Simulation summary

Within r2SCAN+rVV10, the (101) surface of C3S2 in Cmce is found to have a surface energy of 0.12 J/m^2. Within r2SCANh, the magnesium zinc bismuth arsenide Mg7Zn16BiAs16 in C2/m is found to have a magnetic moment per atom of 0.00 μB/atom.